Computed values

When a Ga atom (bonded to 4 O; 3.38 Å from the defect) at an O vacancy holding one H (charge +1; as H on metal; the missing O was bonded to 3 Ga; nearest metals Ga at 1.9 Å, Ga at 2.0 Å, Ga at 2.3 Å, Ga at 3.4 Å and Ga at 3.4 Å) in Ga-Zn-O in the amorphous phase (Ga:Zn at. ratio 5:1) is calculated with r²SCAN (remark: not checked against measurements; a learned potential made the glass; without the cell's charged background, about 0.2 eV higher per unit of positive charge; with the core hole its sign may differ), the initial-state contribution to the Ga 1s binding energy shift from the average over Ga atoms in the defect-free film is 0.09 eV and the Ga 1s binding energy shift in the initial-state approximation, relative to the same atom without the defect is 0.10 eV.